Compound & Case & Theory & Remark & Energy change from the stoichiometric interface (relative to O2 and H2 at 0 K, uncorrected) [eV per OH added] \\
\hline
short-circuited Mo(110)/Hf$_{0.5}$Zr$_{0.5}$O$_{2}$(001)/Mo(110) capacitor with a polar Pca2_1 film & 8 cation planes thick, ordered alloy, bcc Mo strained to fit the film, abrupt single-domain model, polarization counted from cubic fluorite, with 1/2 O added and 1/2 H added for each outermost cation at its top interface, polarized away from the top interface & PBEsol with a finer k-mesh on r2SCAN+rVV10 geometries & not checked against measurements; includes any change in the interface's reconstruction & -4.43 \\